DFT results

Task: estimate the r²SCAN on r²SCAN+rVV10 geometries result for one Xe atom in low-density non-crystalline SiO₂ (remark: not checked against measurements; the glass is a bond-switching model).
Answer: solution energy at the most stable site (relative to the free gas, negative if bound, median of 5 cells) -0.10 eV

Q: What does r²SCAN on r²SCAN+rVV10 geometries give for one NH3 molecule in amorphous SiBCN containing 8 atomic percent hydrogen (modeled as Si₂₈B₂₄N₅₄C₈H₁₀) (remark: not checked against measurements; the glass is a bond-switching model; for the intact gas, which may also react with the glass; in some cells counted from a lower form of the glass)?
A: The solution energy at the most stable site (relative to the free gas, negative if bound, median of 5 cells) is -1.14 eV.

Q: What does PBE0-D3(BJ) on r²SCAN+rVV10 geometries give for one triplet O2 molecule in amorphous Si₄₀C₄₄H₆₀ (SiC:H, [H] = 42 at.%) (remark: not checked against measurements; the glass is a bond-switching model; the search can miss sites where the gas takes an electron or reacts)?
A: The solution energy at the most stable site (relative to the free gas, negative if bound, median of 5 cells) is -0.01 eV.

Task: estimate the PBE0-D3(BJ) on r²SCAN+rVV10 geometries result for one Xe atom in phosphosilicate glass with one P to eight Si (modelled as Si32P4O74) (remark: not checked against measurements; the glass is a bond-switching model; in some cells counted from a lower form of the glass).
Answer: solution energy at the most stable site (relative to the free gas, negative if bound, median of 5 cells) -0.19 eV

Q: What does r²SCAN on r²SCAN+rVV10 geometries give for one He atom in OSG network (SiCOH) of composition Si₂₇C₁₈O₄₅H₅₄ with 1.5 silicon atoms per CH3 group (remark: not checked against measurements; the glass is a bond-switching model)?
A: The solution energy at the most stable site (relative to the free gas, negative if bound, median of 5 cells) is 0.00 eV.

Task: estimate the PBE0-D3(BJ) on r²SCAN+rVV10 geometries result for one HF molecule in a-C:H network whose H atomic fraction is 36% (represented by C₉₆H₅₄) (remark: not checked against measurements; the glass is a bond-switching model).
Answer: solution energy at the most stable site (relative to the free gas, negative if bound, median of 5 cells) -0.47 eV

Q: What does rev-vdW-DF2 on r²SCAN+rVV10 geometries give for one HF molecule in amorphous Si4O5N2 (remark: not checked against measurements; a learned potential made the glass; for the intact gas, which may also react with the glass)?
A: The solution energy at the most stable site (relative to the free gas, negative if bound, median of 5 cells) is -0.50 eV.

Q: What does r²SCAN on r²SCAN+rVV10 geometries give for one CH4 molecule in amorphous SiO₂ (OH/Si = 1/6, modeled as Si₃₆O₇₅H₆) (remark: not checked against measurements; the glass is a bond-switching model)?
A: The solution energy at the most stable site (relative to the free gas, negative if bound, median of 5 cells) is -0.07 eV.

Task: estimate the r²SCAN on r²SCAN+rVV10 geometries result for one Ne atom in Si₂₈B₆P₄O₇₅ glass (a borophosphosilicate with Si, B and P in the atomic proportions 14:3:2) (remark: not checked against measurements; the glass is a bond-switching model).
Answer: solution energy at the most stable site (relative to the free gas, negative if bound, median of 5 cells) -0.06 eV

Q: What does PBE0-D3(BJ) on r²SCAN+rVV10 geometries give for one Ne atom in fluorinated silicate glass (SiOF) containing 7 at.% F (Si₃₆F₈O₆₈ cell) (remark: not checked against measurements; the glass is a bond-switching model)?
A: The solution energy at the most stable site (relative to the free gas, negative if bound, median of 5 cells) is -0.08 eV.

Task: estimate the rev-vdW-DF2 on r²SCAN+rVV10 geometries result for one CH4 molecule in amorphous SiN:H containing 20 at.% hydrogen (modeled as Si₄₄N₆₂H₂₆) (remark: not checked against measurements; the glass is a bond-switching model).
Answer: solution energy at the most stable site (relative to the free gas, negative if bound, median of 5 cells) 0.39 eV

Q: What does r²SCAN on r²SCAN+rVV10 geometries give for one N2 molecule in amorphous SiOCN containing 11 atomic percent hydrogen (modeled as Si₄₀O₄₀N₁₈C₁₀H₁₄) (remark: not checked against measurements; the glass is a bond-switching model; for the intact gas, which may also react with the glass)?
A: The solution energy at the most stable site (relative to the free gas, negative if bound, median of 5 cells) is -0.09 eV.

Q: What does r²SCAN on r²SCAN+rVV10 geometries give for one H2 molecule in a-Si:H with 10 at.% H (H₁₂Si₁₀₈ model) (remark: not checked against measurements; a learned potential made the glass)?
A: The solution energy at the most stable site (relative to the free gas, negative if bound, median of 5 cells) is 0.09 eV.

Q: What does r²SCAN on r²SCAN+rVV10 geometries give for one He atom in a-SiCN:H with 39 at.% H (modeled as Si₃₆N₂₂C₂₈H₅₄) (remark: not checked against measurements; the glass is a bond-switching model)?
A: The solution energy at the most stable site (relative to the free gas, negative if bound, median of 5 cells) is 0.00 eV.

Task: estimate the r²SCAN+rVV10 result for one H2O molecule in ZrO₂ in non-crystalline form (remark: not checked against measurements; a learned potential made the glass; for the intact gas, which may also react with the glass).
Answer: solution energy at the most stable site (relative to the free gas, negative if bound, median of 5 cells) -0.90 eV and energy of solution from the free gas into the most stable site, zero-point energy included (negative if bound, median of 5 simulation cells) -0.80 eV

Q: What does r²SCAN on r²SCAN+rVV10 geometries give for one triplet O2 molecule in amorphous Si₄₂C₁₀O₆₄ cell representing H-free SiOC with 9 at.% C (remark: not checked against measurements; the glass is a bond-switching model; the search can miss sites where the gas takes an electron or reacts)?
A: The solution energy at the most stable site (relative to the free gas, negative if bound, median of 5 cells) is -0.09 eV.